a single Ru adatom on Cu(100) with a quarter monolayer of I by PBEsol (remark: the same calculation in r2SCAN+rVV10 missed its lab check on metal adatoms; the added element's arrangement is assumed) -> energy of adsorption from the free atom (negative for stable adsorption) -4.913 eV
Mo adatom on pseudomorphic 2 ML Cu/Ru(0001) by PBEsol (remark: the same calculation in r2SCAN+rVV10 missed its lab check on metal adatoms; the adatom is metastable, as it's lower once it enters or rearranges the surface; functionals disagree on its spin; the added element's arrangement is assumed) -> energy of adsorption from the free atom (negative for stable adsorption) -3.084 eV
single Mo adatom on a pseudomorphic W bilayer on Mo(110) by RPBE (remark: the same calculation in r2SCAN+rVV10 missed its lab check on metal adatoms; the added element's arrangement is assumed) -> energy of adsorption from the free atom (negative for stable adsorption) -4.966 eV
lone Mo adatom on the Mn-alloyed W(110) surface, with Mn in 25% of top-layer sites by r2SCAN+rVV10 (remark: this method missed its lab check on metal adatoms; the added element's arrangement is assumed) -> energy of adsorption from the free atom (negative for stable adsorption) -5.082 eV